1. hexagonal WO3 [P6/mmm], (10-10) surface, ending in half a plane of WO over 2 O, from the bulk band edges: HSE06 hybrid DFT E_vac − E_CBM 7.4 eV [experimental value: WO3 (P21/c): electron affinity 6.4 eV]
2. ZnMoO4 [P-1], (010) surface, ending in half a plane of O over ZnO (out of Zn2MoO2), Mo, O, half a plane of O and 2 O, from the bulk band edges: HSE06 hybrid DFT ionization potential 8.7 eV